Computed values

According to r2SCAN with spin-orbit coupling, Zn3BeTe4 [P-43m] has a spin-orbit split-off energy Δ_SO (r2SCAN) of 0.875 eV, a r2SCAN spin splitting at the valence band maximum of 0.000 meV, a spin splitting at the bottom of the conduction band with the r2SCAN meta-GGA of 1 meV, a r2SCAN Rashba coefficient α_R at the CBM of 0.01 eV Å and a ΔE_valley (VBM, r2SCAN) of 0.000 meV.